Computed values

Sc2HfO5 in P-1, no spin | r2SCAN | volume 12 Å³/atom
MoCu2O3 in C2/m | r2SCAN | volume 12 Å³/atom
Th2Fe9Si in P3m1, (01-12) surface | r2SCAN | surface energy 2.0 J/m2
VSbO3 in Pnma | r²SCAN+U | bulk modulus 156 GPa
SrFe2S4 in I422 | r2SCAN | density 3.39 g/cm³ | energy above competing phases -27 meV/atom | cohesive energy 4.40 eV/atom
RuCaSiSe5 in Pc | r2SCAN | formation energy -0.9 eV/atom
SrMn3O4 in Cc | r²SCAN+U | volume 14 Å³/atom
KNa2MnGa2O10H4 in P1 | r2SCAN | volume 12 Å³/atom
TiGaIn3Fe6MnO18 in Pc | r²SCAN+U | bulk modulus 188 GPa
CoMgS2 in P6_3/mmc | r²SCAN+rVV10 | largest atomic moment 2.45 μB | magnetisation 0.00 T | lead of parallel spins over the best other order -39 meV per magnetic atom
Mn6Ru2C in I4/mmm | r2SCAN | formation energy -0.2 eV/atom
YMg2Pt in Cmcm | r2SCAN | shear modulus 32 GPa | Young's modulus 84 GPa
YB3O6 in P-1 | r²SCAN+rVV10 | bulk modulus 134 GPa
Bi3Ag3NiSc in Pmm2 | r²SCAN+rVV10 | formation energy -0.2 eV/atom
C6Te2F12 in P2_1/c | r²SCAN+rVV10 | shear modulus 8 GPa | Young's modulus 20 GPa
Sn24Si11P in P-3, no spin | r2SCAN | formation energy 0.0 eV/atom
SnBiBa3O4 in P4mm | r2SCAN | volume 22 Å³/atom
Ga2Ni7Mn3Sc6 in C2/m | r2SCAN | gain of a spin spiral over the lowest collinear order 16.7 meV per magnetic atom | twist of the spin spiral 236 ° per nm | period of the spin spiral 15 Å | angle from collinear of the spiral's nearest spins that turn 30 °
OsNdSr2O6 in C2/m | r2SCAN | density 6.90 g/cm³ | energy above competing phases 10 meV/atom
InHg2AgTe4 in Pmn2_1, (110) slab | r²SCAN+rVV10 | surface energy 0.2 J/m2
SnHfO3 in R-3 | r2SCAN | formation energy -2.7 eV/atom
CuPtFeCr in P-1 | r2SCAN | density 11.43 g/cm³ | cohesive energy 4.54 eV/atom | states at Fermi level 0.668 per eV per atom
V6Ti5Sc3NaN15 in C2 | PBEsol | shear modulus 166 GPa | Young's modulus 406 GPa
YSrO2 in P-1 | r2SCAN (remark: the magnetic order is undecided) | magnetic moment 0.0 μB/atom